{"formula": "InB7N8", "sg": "Amm2", "case": "at 1 GPa", "xc": "GFN1-xTB (tight binding)", "remark": "doubtful: it relaxed to a cell whose proportions differ from the given one's by over 8%", "theoretical energy gap [eV]": 0.68}
{"formula": "BaPbZr₂O₆", "sg": "#123", "case": "-1% biaxial strain parallel to (001)", "xc": "PET-OMAD-S (machine-learned potential)", "strain energy per atom [meV/atom]": 3.219, "average in-plane stress (tensile positive) [GPa]": -3.661}
{"formula": "ZrNb₃C₄", "sg": "#166", "xc": "r2SCAN", "N(E) within ~0.2 eV of EF [states/eV per atom]": 0.323}
{"formula": "fresnoite (Ba₂TiSi₂O₈)", "case": "+4.5% biaxial (001) strain at constant perpendicular cell length", "xc": "PBE", "theoretical smallest valence-to-conduction band gap at the same k-point [eV]": 3.352}
{"formula": "SnSi₂O₆", "sg": "#5", "case": "+1.5% biaxial (001) strain at constant perpendicular cell length", "xc": "PBEsol", "mean nearest-neighbour (NN) spacing [Å]": 1.670, "d_min(O–first shell) [Å]": 1.632, "longest O–neighbour distance in the first coordination sphere [Å]": 1.647}
{"formula": "WMoS₂Te₂", "sg": "#187", "case": "-1.6% biaxial strain parallel to (0001)", "xc": "rVV10", "unit-cell edge length a [Å]": 3.344, "length of lattice vector c [Å]": 13.44, "theoretical density [g/cm3]": 7.642, "mean nearest-neighbour (NN) spacing [Å]": 2.602, "d_min(W–first shell) [Å]": 2.738, "longest W–neighbour distance in the first coordination sphere [Å]": 2.738}
{"formula": "ZnGeN2", "sg": "P3m1", "xc": "PBE", "theoretical density [g/cm3]": 5.752, "mean nearest-neighbour (NN) spacing [Å]": 1.894, "unit-cell edge length a [Å]": 3.214, "length of lattice vector c [Å]": 5.358, "average Ge-site bond length (first coordination sphere) [Å]": 1.796}
{"formula": "GaAl₂BN₄", "sg": "#25", "xc": "LDA", "hole eff. mass (directional harmonic avg.) [m0]": 2.133}
{"formula": "GeZnO₂", "sg": "#65", "xc": "r2SCAN", "remark": "doubtful", "hole eff. mass (directional harmonic avg.) [m0]": 1.558}
{"formula": "ε-InSe", "sg": "P-6m2", "case": "+2% biaxial strain in the (0001) plane", "xc": "PBE+D3(BJ)", "minimum optical phonon frequency ω_min at the Γ point (imaginary modes negative) [cm-1]": 21.14}
{"formula": "ScInN₂", "sg": "#12", "case": "uniaxially strained by -0.8% along [001]", "xc": "PBE", "remark": "doubtful: the differences between the cells may be largely numerical noise or rounding", "electron effective mass [m0]": 0.16}
{"formula": "4H-SiC", "xc": "GW (G0W0@PBEsol)", "theoretical smallest valence-to-conduction band gap at the same k-point [eV]": 4.277, "expt.": "SiC (3C, F-43m): smallest direct gap = 6.0 eV (298 K)"}